First-principles data

1. As₂Ir₂O₇ (Fd-3m): MACE-MPA-0 (machine-learned potential) Voigt–Reuss–Hill shear modulus 75.68 GPa, VRH Young's modulus 198.2 GPa, elastic stiffness coefficient c11 280.3 GPa, elastic stiffness coefficient c12 119.8 GPa, elastic stiffness coefficient c44 72.78 GPa, ν_H 0.309
2. ordered Cd₀.₈Zn₀.₂O (R3m): MACE-MPA-0 (machine-learned potential) Voigt–Reuss–Hill shear modulus 18.93 GPa, VRH Young's modulus 53.18 GPa, elastic stiffness coefficient c11 120.3 GPa, elastic stiffness coefficient c12 72.15 GPa, elastic stiffness coefficient c13 75.52 GPa, elastic stiffness coefficient c33 162.1 GPa
3. CuNiSn₈ (C222): PET-OMat-S (machine-learned potential) Voigt–Reuss–Hill shear modulus 17.35 GPa, VRH Young's modulus 45.87 GPa, ν_H 0.322, isotropic aggregate V_P 2.995 km/s, shear sound speed (polycrystalline) 1.534 km/s, Θ_D (elastic) 177.0 K
4. NiPd₇Al₈ (Cm): PET-OMat-S (machine-learned potential) Voigt–Reuss–Hill shear modulus 30.06 GPa, VRH Young's modulus 83.19 GPa, ν_H 0.384, isotropic aggregate V_P 4.799 km/s, shear sound speed (polycrystalline) 2.085 km/s, Θ_D (elastic) 282.4 K
5. ScRhSnAl₄ (P4/mmm), at the lattice parameters of ScRhGaAl₄: PET-OMat-S (machine-learned potential) Voigt–Reuss–Hill shear modulus 55.08 GPa, VRH Young's modulus 143.8 GPa, elastic stiffness coefficient c11 221.3 GPa, elastic stiffness coefficient c12 67.18 GPa, elastic stiffness coefficient c13 81.13 GPa, elastic stiffness coefficient c33 203.3 GPa
6. WZrSTe₃ (P3m1): rVV10 Voigt–Reuss–Hill shear modulus 19.86 GPa, VRH Young's modulus 50.18 GPa, elastic stiffness coefficient c11 81.80 GPa, elastic stiffness coefficient c12 25.40 GPa, elastic stiffness coefficient c13 18.24 GPa, elastic stiffness coefficient c33 45.53 GPa
7. MnFePtPd (Imm2), on the lattice of MnFePtNi: MACE-MPA-0 (machine-learned potential) Voigt–Reuss–Hill shear modulus 107.6 GPa, VRH Young's modulus 284.7 GPa, ν_H 0.323, isotropic aggregate V_P 5.596 km/s, shear sound speed (polycrystalline) 2.862 km/s, Θ_D (elastic) 405.6 K
8. ordered Hg₀.₅Zn₀.₅S₀.₅Se₀.₅ (R3m): PET-MAD-S 1.6+D3(BJ) (machine-learned potential) Voigt–Reuss–Hill shear modulus 19.22 GPa, VRH Young's modulus 52.00 GPa, elastic stiffness coefficient c11 81.72 GPa, elastic stiffness coefficient c12 40.96 GPa, elastic stiffness coefficient c13 44.10 GPa, elastic stiffness coefficient c33 114.4 GPa
9. TaPtCu₂ (Pmmn): EAM (force field) Voigt–Reuss–Hill shear modulus 48.22 GPa, VRH Young's modulus 133.5 GPa, ν_H 0.384, isotropic aggregate V_P 4.069 km/s, shear sound speed (polycrystalline) 1.765 km/s, Θ_D (elastic) 249.3 K
10. VRu₇ (P-6m2): SevenNet-l3i5 (machine-learned potential) Voigt–Reuss–Hill shear modulus 80.18 GPa, VRH Young's modulus 221.7 GPa, elastic stiffness coefficient c11 428.9 GPa, elastic stiffness coefficient c12 265.5 GPa, elastic stiffness coefficient c13 238.9 GPa, elastic stiffness coefficient c33 481.4 GPa
11. La₂AsBi (P4/mmm): MACE-MPA-0 (machine-learned potential) Voigt–Reuss–Hill shear modulus 35.11 GPa, VRH Young's modulus 86.11 GPa, elastic stiffness coefficient c11 98.64 GPa, elastic stiffness coefficient c12 46.11 GPa, elastic stiffness coefficient c13 14.07 GPa, elastic stiffness coefficient c33 125.9 GPa
12. ScCuSe₂ (R-3m): vdW-DF-cx Voigt–Reuss–Hill shear modulus 10.83 GPa, VRH Young's modulus 30.51 GPa, elastic stiffness coefficient c11 71.29 GPa, elastic stiffness coefficient c12 26.51 GPa, elastic stiffness coefficient c13 43.37 GPa
13. boron monosulfide (P-3m1): PBEsol+D3 Voigt–Reuss–Hill shear modulus 43.73 GPa, VRH Young's modulus 106.5 GPa, elastic stiffness coefficient c11 314.7 GPa, elastic stiffness coefficient c12 38.93 GPa, elastic stiffness coefficient c13 11.43 GPa
14. Sr₂SBr₂ (R-3m): LDA Voigt–Reuss–Hill shear modulus 17.04 GPa, VRH Young's modulus 43.99 GPa, elastic stiffness coefficient c11 64.53 GPa, elastic stiffness coefficient c12 21.87 GPa, elastic stiffness coefficient c13 25.44 GPa
15. ordered Mo₀.₅W₀.₅Ir₂Si (P4/mmm): PET-OMat-S (machine-learned potential) Voigt–Reuss–Hill shear modulus 144.1 GPa, VRH Young's modulus 369.4 GPa, elastic stiffness coefficient c11 429.5 GPa, elastic stiffness coefficient c12 227.9 GPa, elastic stiffness coefficient c13 193.8 GPa, elastic stiffness coefficient c33 448.5 GPa
16. ScAl2CNO (R-3m): MACE-MPA-0 (machine-learned potential) Voigt–Reuss–Hill shear modulus 118.2 GPa, VRH Young's modulus 292.3 GPa, elastic stiffness coefficient c11 369.0 GPa, elastic stiffness coefficient c12 122.8 GPa, elastic stiffness coefficient c13 95.32 GPa, elastic stiffness coefficient c33 306.4 GPa
17. Hf2Au2Al3Ga (Fmmm): PET-MAD-S 1.6 (machine-learned potential) Voigt–Reuss–Hill shear modulus 59.45 GPa, VRH Young's modulus 152.0 GPa, ν_H 0.279, isotropic aggregate V_P 4.177 km/s, shear sound speed (polycrystalline) 2.314 km/s, Θ_D (elastic) 299.3 K
18. HfTi₂Zn₃ (P4/mmm): HSE06 Voigt–Reuss–Hill shear modulus 57.25 GPa, VRH Young's modulus 148.0 GPa, elastic stiffness coefficient c11 149.9 GPa, elastic stiffness coefficient c12 100.5 GPa, elastic stiffness coefficient c13 104.3 GPa, elastic stiffness coefficient c33 152.7 GPa
19. Co₂CuAl (P4/mmm): PET-OMat-S (machine-learned potential) Voigt–Reuss–Hill shear modulus 66.34 GPa, VRH Young's modulus 174.8 GPa, elastic stiffness coefficient c11 223.3 GPa, elastic stiffness coefficient c12 137.0 GPa, elastic stiffness coefficient c13 136.7 GPa, elastic stiffness coefficient c33 179.0 GPa
20. NbV₂C (Cmcm): PET-OMat-S (machine-learned potential) Voigt–Reuss–Hill shear modulus 137.3 GPa, VRH Young's modulus 347.5 GPa, ν_H 0.266, isotropic aggregate V_P 7.768 km/s, shear sound speed (polycrystalline) 4.387 km/s, Θ_D (elastic) 633.9 K
21. MoAu₅ (Cmmm): SevenNet-l3i5 (machine-learned potential) (remark: not the ground state) Voigt–Reuss–Hill shear modulus 15.63 GPa, VRH Young's modulus 45.19 GPa, ν_H 0.446, isotropic aggregate V_P 3.106 km/s, shear sound speed (polycrystalline) 0.969 km/s, Θ_D (elastic) 125.5 K
22. Ba₂CdBi₂ (Cmc2₁): PET-OMat-S (machine-learned potential) Voigt–Reuss–Hill shear modulus 12.60 GPa, VRH Young's modulus 32.23 GPa, ν_H 0.279, isotropic aggregate V_P 2.523 km/s, shear sound speed (polycrystalline) 1.396 km/s, Θ_D (elastic) 133.9 K
23. SrGe₃Te₄ (Pm): MACE-MPA-0 (machine-learned potential) Voigt–Reuss–Hill shear modulus 12.97 GPa, VRH Young's modulus 33.91 GPa, ν_H 0.307, isotropic aggregate V_P 2.905 km/s, shear sound speed (polycrystalline) 1.533 km/s, Θ_D (elastic) 163.0 K
24. ordered In₀.₄Al₀.₆As₀.₈Sb₀.₂ (Imm2): r2SCAN Voigt–Reuss–Hill shear modulus 35.33 GPa, VRH Young's modulus 89.53 GPa, ν_H 0.267, Vickers hardness H_V from an empirical formula 5.335 GPa, isotropic aggregate V_P 4.902 km/s